Formula	Space group	System	Functional	Remark	Average DOS within approximately ±0.2 eV of the Fermi level [states/eV per atom]
Mg3PtAu2	P4/mmm	-	r2SCAN+SOC	-	0.312
Zr2CrZn (110)	P4/mmm	6.9 Å film	r²SCAN	doubtful	0.777
LaYCu2Si2	P-3m1	(11-20) surface, 4.1 Å film	GGA-PBEsol	doubtful: the cells may differ in a second way, such as a distortion that only some of them made, so their differences needn't come from the stated change	0.579
RbO2F2 (100)	C2/m	10.0 Å film	WC	-	0.560